Simulation summary

HSE run on diamond cubic Si, pair made of a substitutional Te impurity and a substitutional S impurity, in its lowest form at each charge finished: hydrostatic strain-induced shift in formation energy for charge state q = +2 at ΔV/V = -1.5%, with E_F at the valence band maximum = 122 meV, hydrostatic strain-induced shift in formation energy for charge state q = +2 at ΔV/V = +1.5%, with E_F at the valence band maximum = -121 meV, formation energy shift for q = +2 at E_F = E_V under -2% in-plane biaxial strain on (001), energetically preferred orientation = 366 meV, formation energy shift for q = +2 at E_F = E_V under +2% in-plane biaxial strain on (001), energetically preferred orientation = 106 meV, formation energy at -1% strain under [110] uniaxial stress relative to the unstrained crystal, charge state +2, energetically most favourable orientation, Fermi level at the valence band maximum = 142 meV, formation energy at +1% strain under [110] uniaxial stress relative to the unstrained crystal, charge state +2, energetically most favourable orientation, Fermi level at the valence band maximum = -25 meV
HSE run on 4H-SiC, pair made of F at an interstitial site and vanadium on the Si site, in its lowest form at each charge (remark: not checked against measurements) finished: hydrostatic strain-induced shift in formation energy for charge state q = -2 at ΔV/V = -1.5%, with E_F at the valence band maximum = 321 meV, hydrostatic strain-induced shift in formation energy for charge state q = -2 at ΔV/V = +1.5%, with E_F at the valence band maximum = -314 meV, E_form(ε_biax = -2%) − E_form(ε_biax = 0), (001) plane, q = -2, E_F = E_V = 590 meV, E_form(ε_biax = +2%) − E_form(ε_biax = 0), (001) plane, q = -2, E_F = E_V = -944 meV, formation energy at -1% strain under [100] uniaxial stress relative to the unstrained crystal, charge state -2, energetically most favourable orientation, Fermi level at the valence band maximum = 0 meV, formation energy at +1% strain under [100] uniaxial stress relative to the unstrained crystal, charge state -2, energetically most favourable orientation, Fermi level at the valence band maximum = -231 meV